Calculated properties

| formula | symmetry | case | theory | remark | result | lab value |
|---|---|---|---|---|---|---|
| ordered Ga0.25Al0.75Sb | Amm2 | - | DFT (PBEsol) | - | a-axis lattice constant 4.358 angstrom; length of lattice vector b 8.708 angstrom; cell length c 12.29 angstrom; ρ_calc 4.539 g/cm³; mean nearest-neighbour distance 2.661 angstrom | - |
| HfSSe | - | sheet | DFT (PBEsol) | - | electron affinity (EA) 5.1 eV | - |
| NbW2Ge3Si3 | I4mm | +2% biaxial strain in the (100) plane, other dimensions held | r2SCAN+rVV10 | - | DOS within ~0.2 eV of EF 0.242 states/eV per atom | - |
| Zr3W3Al2C4 | P3m1 | - | SCAN | - | formation energy from the elements -0.4 eV/atom | - |
| AsAlNP | R3m | - | DFT (LDA) | - | arithmetic mean of the Voigt and Reuss shear moduli 27.67 GPa; Hill Young's modulus EH 75.74 GPa; C11 140.4 GPa; C12 122.6 GPa; C13 42.60 GPa; C33 172.8 GPa | - |
| CoNi3Si4 | R3 | - | DFT (PBEsol) | - | formation energy from the elements -0.6 eV/atom | - |
| AgAu3O2 | R-3m | +1.5% biaxial strain in the (0001) plane | DFT (PBEsol) | - | a-axis lattice constant 6.086 angstrom; cell length c 9.742 angstrom; ρ_calc 11.65 g/cm³; mean nearest-neighbour distance 2.059 angstrom; shortest Ag–X distance (X in the first shell) 2.250 angstrom; d_max from Ag to its first coordination shell 2.250 angstrom | - |
| BaTiO3 | I4/m | +1% biaxial strain in the (001) plane | AM05 | doubtful | electron effective mass 2.19 m0 | unstrained BaTiO3 (P4mm): electron mass = 6.5 m_e |
| Na2Li2SSe | R3m | - | SevenNet-0 (machine-learned potential) | - | arithmetic mean of the Voigt and Reuss shear moduli 8.60 GPa; Hill Young's modulus EH 23.41 GPa; C11 37.22 GPa; C12 21.46 GPa; C13 23.62 GPa; C33 40.39 GPa | - |
| Ge2BiSb3Te8 | R3m | +0.5% biaxial strain in the (0001) plane | DFT (PBE) | - | εzz (z normal to the (0001) plane) -0.548 % | - |
| Al2TaNbO8 | Cm | -1% biaxial strain in the (001) plane | HSE06@PBE | - | theoretical energy gap 5.2 eV | - |
| Sn2GeSiO8 | Cmmm | -2% uniaxial strain along [010] | DFT (PBEsol) | - | d_max from Si to its first coordination shell 1.841 angstrom; mean ε_trans 0.190 % | - |
| CaHf2O5 | Cmcm | -0.75% biaxial strain in the (001) plane | MACE-MPA-0 (machine-learned potential) | - | atomic volume 15 A^3/atom | - |
| CaCdO2 | P4/mmm | - | DFT (PBE) | - | atomic volume 14 A^3/atom | - |
| Hf2MoWSi8 | C222 | on the lattice of Ti2MoWSi8 | TPSS | - | DOS within ~0.4 eV of EF 0.294 states/eV per atom | - |
| Ga2CS | P3m1 | +3.6% biaxial strain in the (10-10) plane, other dimensions held | DFT (PBEsol) | - | wavenumber of the lowest-lying optical phonon at the Brillouin zone centre (negative if imaginary) 98.43 cm-1 | - |
| μ-Nb6Co7 | R-3m | +3% biaxial strain in the (0001) plane | DFT (PBEsol) | - | DOS within ~0.4 eV of EF 1.234 states/eV per atom; near-EF spin polarization -7.47 %; largest atomic spin magnetic moment 1.137 μB; E_strain 28.10 meV/atom; average in-plane stress (σxx + σyy)/2 (tensile > 0) 11.19 GPa | - |
| Pb2TiSnO6 | P4/mmm | - | PW91 | - | hole effective mass mh* harmonically averaged over directions 0.486 m0 | - |
| W2MoN3 | P-6m2 | +2% biaxial strain in the (0001) plane, other dimensions held | DFT (PBEsol) | - | DOS within ~0.2 eV of EF 0.557 states/eV per atom; E_strain 20.67 meV/atom; average in-plane stress (σxx + σyy)/2 (tensile > 0) 15.72 GPa | - |
| Sr2ZrHfO6 | Amm2 | at 6 GPa | DFT (PBEsol) | - | electron effective mass 0.53 m0 | - |
| PbBr2 | - | freestanding sheet | DFT (PBEsol) | - | ionization energy 6.9 eV | - |
| GeSi2N4 | Pm | +3% biaxial strain in the (001) plane | MACE-MPA-0 (machine-learned potential) | - | atomic volume 12 A^3/atom | - |
| WN2 | P63/mmc | - | DFT (PBEsol) | - | C33 1015 GPa; C44 240.8 GPa; VRH Poisson's ratio 0.240; longitudinal wave velocity of the polycrystalline aggregate 7.503 km/s; isotropic aggregate VS 4.387 km/s; θD from elastic constants 685.3 K | - |
| rock salt LiF | - | at 10 GPa | DFT (LDA) | doubtful | hole effective mass mh* harmonically averaged over directions 2.176 m0 | - |
| MgZnSe2 | Cm | -1.6% biaxial strain in the (100) plane | HSE06@PBE | - | theoretical smallest direct gap 2.993 eV | - |
| kieserite-type MgH2SeO5 | - | -1.5% uniaxial strain along [010] | PBE+D3(BJ) | - | theoretical energy gap 3.3 eV | - |
| Au2PdIn | P4/mmm | -2% biaxial strain in the (001) plane | DFT (PBEsol) | - | DOS within ~0.2 eV of EF 0.421 states/eV per atom; average vF 7.117 10⁵ m/s; E_strain 2.877 meV/atom; average in-plane stress (σxx + σyy)/2 (tensile > 0) -1.276 GPa | - |
| Al7P3As2Sb2 | R3m | - | DFT (LDA) | - | theoretical energy gap 0.3 eV | - |
| Al3PAs2 | I-4m2 | - | DFT (PBEsol) | - | atomic volume 22 A^3/atom | - |
| La-123 (Ba2LaCu3O7) | - | +1.6% biaxial strain in the (001) plane, other dimensions held | DFT (PBEsol) | - | mean nearest-neighbour distance 2.121 angstrom; shortest O–X distance (X in the first shell) 1.854 angstrom; d_max from O to its first coordination shell 2.005 angstrom | - |
| rock salt HfC | - | - | AM05 | - | DOS within ~0.2 eV of EF 0.143 states/eV per atom | - |
| ordered SnS1.25Se0.75 | R3m | - | MACE-MPA-0 (machine-learned potential) | without LO-TO splitting | highest-frequency Γ mode without LO–TO splitting 298 cm-1 | - |